Calculated properties

| Formula | Space group | Theory | Bulk modulus K [GPa] | measured |
|---|---|---|---|---|
| wurtzite GaN | P63mc | GGA-PBE | 183 | bulk modulus = 187 GPa (wurtzite, bulk material, high-pressure X-ray diffraction) |
| SnSiO$_{4}$ | C2 | SevenNet-l3i5 (machine-learned potential) | 24 | - |
| HfGeSi$_{2}$O$_{8}$ | C2/m | SevenNet-0 (machine-learned potential) | 245 | - |
| La2TiBiO6 | R3 | SevenNet-0 (machine-learned potential) | 65 | - |
| vanadia | P$\bar{1}$ | PET-OMAD-S+D3(BJ) (machine-learned potential) | 73 | V2O5 (Pmmn): bulk modulus = 50 GPa |
| NbMo$_{3}$N$_{4}$ | C2/m | GGA-PBE | 338 | - |
| GaNi$_{2}$Al | Fm$\bar{3}$m | vdW-DF-cx | 170 | - |
| TaNbGe$_{4}$ | P2 | PET-MAD-S 1.6 (machine-learned potential) | 139 | - |